Computed values

Task: estimate the DFT-PBEsol result for a (110) slab of RuRh2Co (space group P4/mmm) (5.6 Å thick film).
Answer: net moment 0.44 μB per atom